Computed values

[HSE06] aluminum nitride, Ge_Al-Ge_Al pair, charge +1, spin 1/2, about Cs symmetry, nucleus: N with 3 Al at 1.87 to 1.91 Å and 1 Ge at 1.96 Å, 1.96 Å from the atom with the most spin (remark: this charge is never the stable one): principal ¹⁴N hyperfine value (smallest in size) = 56.9 MHz, principal ¹⁴N hyperfine value (middle in size) = 57.1 MHz, principal ¹⁴N hyperfine value (largest in size) = 74.9 MHz, core-polarization part of the isotropic ¹⁴N hyperfine coupling = -4.88 MHz